DFT results

crystal & space group & functional & result \\
\hline
monoclinic Pb2AgAu8 & C2/m & PET-OMAD-S (machine-learned potential) & lowest optical-branch frequency at the BZ center (negative for an imaginary mode) 34.23 1/cm \\
tetragonal CuCsO & I4/mmm & HSE06 & calculated direct band gap 2.482 eV; modulus of rigidity (Hill average) 8.75 GPa; VRH Young's modulus 23.53 GPa; elastic stiffness coefficient c11 40.62 GPa; elastic stiffness coefficient c12 16.97 GPa; elastic stiffness coefficient c13 16.77 GPa \\